First-principles data

[r²SCAN] Zn4HgSeTe4 [P1]: hole effective mass mh* harmonically averaged over directions = 0.204 mₑ
[HSE] dolomite-type MgCdC₂O₆, -4.5% uniaxial strain along [11-20], other dimensions held: computed Eg (direct) = 6.726 eV
[r2SCAN+rVV10] Ru₂RhAgAl₆ [Amm2]: average volume per atom = 14.0 Å³/atom
[r²SCAN] MoCrPt₆ [P4/mmm]: enthalpy of formation = -0.31 eV atom⁻¹
[MACE-MPA-0 (machine-learned potential)] Co3Pt5 [P4/mmm]: enthalpy of formation = -0.10 eV atom⁻¹
[r²SCAN] FeCo₃ [P6̄m2]: enthalpy of formation = 0.05 eV atom⁻¹
[Stillinger-Weber (force field)] Hg₄Zn₂S₃Te₃ [P3m1] (remark: without LO-TO splitting): top zone-centre optical mode = 398 1/cm
[LDA] BeCu₂SnSe₄ [Fmm2]: electronic DOS in a window of about ±0.4 eV centered on the Fermi energy = 0.243 states/eV per atom